MACE-MPA-0 (machine-learned potential) gives Ge3Ni2Pd2Si (Pm) (+3% axial strain along [100] at fixed cross-section) an E_strain of 7.296 meV/atom and a uniaxial stress σ (positive in tension) of 5.104 GPa. MACE-MPA-0 (machine-learned potential) gives Fe3GaGeMn3 (P4mm) (biaxial ε_∥ = +1.5%, (001) plane) an E_strain of 1.277 meV/atom and a half-trace of the in-plane stress tensor (compression negative) of 1.029 GPa. PET-MAD-S 1.6 (machine-learned potential) predicts that PbSi3C2Ge2 (Cmm2) (-1% uniaxial strain along [001]) has an E_strain of 0.472 meV/atom and a uniaxial stress σ (positive in tension) of -0.936 GPa. revPBE gives CaGa2P2 (P63/mmc) (+2.4% biaxial strain in the (0001) plane) an E_strain of 10.41 meV/atom and a half-trace of the in-plane stress tensor (compression negative) of 3.050 GPa. CHGNet 0.3.0 (machine-learned potential) gives CoMnO6Sn2 (R3) (biaxial ε_∥ = +1.5%, (0001) plane) (remark: not the ground state) an E_strain of 2.986 meV/atom and a half-trace of the in-plane stress tensor (compression negative) of 2.675 GPa. GFN1-xTB (tight binding) predicts that SSe3W2 (C2/m) (biaxial ε_∥ = +3%, (100) plane) has an E_strain of 20.48 meV/atom and a half-trace of the in-plane stress tensor (compression negative) of 5.681 GPa. PBEsol gives Ba2ZrSnO6 (P4/mmm) (+1.5% uniaxial strain along [001]) an E_strain of 2.424 meV/atom and a uniaxial stress σ (positive in tension) of 3.769 GPa. PET-OMat-S (machine-learned potential) predicts that NaCl-type BiGd (biaxial ε_∥ = -0.8%, (111) plane) has an E_strain of 0.731 meV/atom and a half-trace of the in-plane stress tensor (compression negative) of -0.434 GPa.